Task: estimate the transition-state theory on r2SCAN+rVV10 result for the reaction Al-O + NH3 → Al-NH2 + H-O of one molecule with one Al-O bond in Al₂O₃ in non-crystalline form (for one 1.91 Å Al–O linkage taken as typical, its attacked Al having 5 bonds to O and its outgoing O bridging 4 Al at 91°, 92° and 156° to the linkage) (remark: not checked against measurements; a learned potential made the glass; other bonds change too; may be several orders of magnitude too high; the search is unsure in glasses with a metal; rough, as the saddle's unstable mode wasn't resolved; the attacked bond doesn't fully break; no tunnelling or back reaction).
Answer: log10 of the rate per bond in s⁻¹ (in equilibrium with the gas at 1 bar, 25 °C) -36.8